- gas-phase reaction Hf(CH3O)(MeCp)2(CH3) + SiH(NH2)3 → HfH(CH3O)(MeCp)(CH3) + Si(NH2)3(cyclo[C(CH3)CHCHCHCH]), second reactant: a molecular model of a hydride on nitride; surface modeled: silicon nitride: transition-state theory with Eckart tunneling on ωB97M-V//ωB97X-D3(BJ) (remark: not checked against measurements; another of the model's groups binds in the highest saddle, which may lie too low) log10 of the per-collision reaction probability at 100 °C in the high-pressure limit -30.5, log10 of the per-collision reaction probability at 200 °C in the high-pressure limit -25.7, log10 of the per-collision reaction probability at 300 °C in the high-pressure limit -22.5, log10 of the per-collision reaction probability at 400 °C in the high-pressure limit -20.3
- gas-phase ligand exchange Mo((CH3)3CN)2(N(CH3)2)2 + AlH3 → MoH((CH3)3CN)2(N(CH3)2) + AlH2(N(CH3)2): transition-state theory with Eckart tunneling on ωB97M-V//ωB97X-D3(BJ) (ωB97X-V for some structures) (remark: not checked against measurements; in ωB97M-V at 300 °C it's limited by collisions, so only an upper bound; overstated, as the saddle lies below the reactants; the pair may be trapped as a complex) log10 of the per-collision reaction probability at 100 °C in the high-pressure limit 0.0, log10 of the per-collision reaction probability at 200 °C in the high-pressure limit 0.0, log10 of the per-collision reaction probability at 300 °C in the high-pressure limit 0.0, log10 of the per-collision reaction probability at 400 °C in the high-pressure limit 0.0